First-principles data

r2SCAN+U gives Ba₂La₂Mn₄O₁₁ (Cmmm, No. 65) an average electron effective mass of 0.64 m₀.